First-principles data

| formula | symmetry | case | theory | remark | result |
|---|---|---|---|---|---|
| ScPd14Au | P4/mmm | V_Pd^0 defect (site 3 of 5), 32-atom supercell | LDA | - | electronic density of states near the Fermi level (within about 0.4 eV) 1.365 states/eV per atom |
| theta-Al2Cu | I4/mcm | vanadium replacing copper, with 6.25% vanadium | HSE06 | - | electronic density of states near the Fermi level (within about 0.4 eV) 0.315 states/eV per atom |
| ReTe2 | - | neutral Te vacancy (site 1 of 4) in a sheet, 36-atom cell | HSE06 | doubtful | electron affinity (EA) 3.81 eV |
| MgZn3Ga2P2N8 | P1 | - | r²SCAN | - | calculated Eg 2.72 eV |
| portlandite CaH2O2 | - | V_Ca^0 defect, 45-atom supercell | r²SCAN | - | average displacement of first-nearest-neighbor atoms away from the defect site 0.381 Å; largest atomic shift in the host crystal 0.382 Å |
| SrAgAuSiTe3Se | P1 | - | r²SCAN | - | density ρ 6.032 g/cm³; average nearest-neighbor distance 2.575 Å; lattice parameter a 6.629 Å; unit-cell edge length b 6.855 Å; unit-cell edge length c 6.868 Å; average distance d_avg from Ag to the 5 nearest atoms 2.923 Å |
| FePt4Pd4 (110) surface | I4/mmm | 17.4 Å thick film | HSE06 | - | total magnetic moment per atom 0.78 μB per atom |
| BeZnCuGaSe4 | I-4 | - | PBEsol | - | cell volume per atom 20.6 Å³/atom |
| AgIn3Sb2Te2 | P-4m2 | Hg_In defect (next to 2 Sb and 2 Te), 1 out of 12 | r²SCAN | - | substitution energy E_sub 0.95 eV |
| LaSnBi2 | P4/mmm | - | r2SCAN+SOC | - | electronic density of states near the Fermi level (within about 0.4 eV) 0.628 states/eV per atom |
| MgTi4InN2 | P-6m2 | F_N defect, 1 out of 8 | HSE06 | - | electronic density of states near the Fermi level (within about 0.4 eV) 0.378 states/eV per atom |
| SnGe2 | Imma | (001) surface, 6.0 Å film, hydrogen-capped | PBEsol | - | calculated Eg^dir 0.692 eV |
| MgScRhZn | F-43m | - | HSE06 | - | electronic density of states near the Fermi level (within about 0.2 eV) 0.462 states/eV per atom; average Fermi velocity 7.383 10⁵ m/s |
| LaAu9Bi2 | C2/m | As_Bi defect, 1 out of 6 | PBEsol | - | electronic density of states near the Fermi level (within about 0.4 eV) 0.411 states/eV per atom |
| PdNiGe | P4/nmm | Cr_Ge defect, 1 out of 8 | LDA | - | electronic density of states near the Fermi level (within about 0.4 eV) 0.424 states/eV per atom; spin polarisation in the vicinity of the Fermi level 48.02 %; M_tot per cell 3.351 μB; maximum site-projected spin moment 2.906 μB |
| TiVN | P4/nmm | - | SevenNet-0 (machine-learned potential) | - | cell volume per atom 11.0 Å³/atom |
| HfTiNiSi2 | I-4m2 | (100) surface, 5.7 Å film | HSE06 | - | calculated Eg 0.00 eV |
| LaMnFeSi2 | I-4m2 | - | HSE06 | - | total magnetic moment per atom 1.31 μB per atom |
| Ga3As2Sb (110) surface | Cmc21 | 8.1 Å thick film | LDA | - | ionization potential (IP) 5.11 eV |
| PdWP2 | P63/mmc | (11-20) surface, 8.5 Å film | r²SCAN | - | electron work function 4.78 eV |
| Ta2WSe2Te4 | P3m1 | V_Ta^0 defect (site 2 of 2), relative to the pure elements, supercell of 36 atoms | OFR2 | doubtful: it includes the strain energy of another functional's geometry | formation enthalpy 1.83 eV |
| Ga8Te4Se3S | P1 | - | r2SCAN0 | - | calculated largest Eg near the Fermi energy 1.588 eV; calculated electronic gap between occupied and empty levels 1.588 eV |
| Sr2AlGeP | P21/m | - | PBEsol | - | bulk modulus 35 GPa |
| NiAg8 | I4/mmm | H_i^0 defect, 27-atom supercell | LDA | - | electronic density of states near the Fermi level (within about 0.4 eV) 0.353 states/eV per atom |
| PdAuAg4 (100) surface | C2/m | 17.0 Å thick film | r2SCAN+SOC | doubtful: it includes the strain energy of another functional's geometry | γ_surf 1.11 J/m^2 |
| Zr4ZnInC2 | P-6m2 | Au_Zn defect, 1 out of 4 | HSE06 | - | substitution energy E_sub -0.54 eV |
| MgHfZrAg (110) surface | P4mm | 6.7 Å thick film | r²SCAN | - | electronic density of states near the Fermi level (within about 0.2 eV) 0.980 states/eV per atom |
| Sb3Te2S | P-3m1 | B_i^0 defect, 48-atom supercell | SCAN+rVV10 | doubtful | M_tot per cell 0.045 μB; maximum site-projected spin moment 0.005 μB |
| CrRu2Be | Fm-3m | - | MACE-MPA-0 (machine-learned potential) | - | cell volume per atom 11.8 Å³/atom |
| Ba4SnP | P4/mmm | neutral P vacancy, 24-atom cell | r²SCAN | - | average displacement of first-nearest-neighbor atoms away from the defect site 0.140 Å; largest atomic shift in the host crystal 0.142 Å |
| Ca2Cu3Ge (10-10) surface | P63/mmc | 4.6 Å thick film | PBEsol | - | γ_surf 0.90 J/m^2 |
| FeB-type MnB | Pnma | - | PBEsol | - | electronic density of states near the Fermi level (within about 0.4 eV) 0.599 states/eV per atom; spin polarisation in the vicinity of the Fermi level 27.22 %; maximum site-projected spin moment 1.836 μB |